Simulation summary

Calculations on the Ge–Ti complex (Ge_Al–Ti_Al) in 2H-aluminum nitride (charge -1, spin 1/2, about Cs symmetry, nucleus: N with 3 Al at 1.80 to 2.00 Å and 1 Ti at 1.88 Å, 1.88 Å from the atom with the most spin) with r2SCAN on HSE06 geometries yield a ¹⁴N nuclear quadrupole coupling constant of 0.95 MHz and a ∫(ρ↑ − ρ↓) dV over the atom's Voronoi cell of -0.011 electrons. Calculations on the Be–Be complex (Be_B–Be_B) in BN (boron nitride) (space group F-43m) (charge -1, spin 1/2, about C2v symmetry, nucleus: N with 4 B at 1.56 to 1.58 Å, 5.11 Å from the atom with the most spin, mean of 2 alike) with r2SCAN on HSE06 geometries yield a ¹⁴N nuclear quadrupole coupling constant of 0.08 MHz and a ∫(ρ↑ − ρ↓) dV over the atom's Voronoi cell of 0.020 electrons.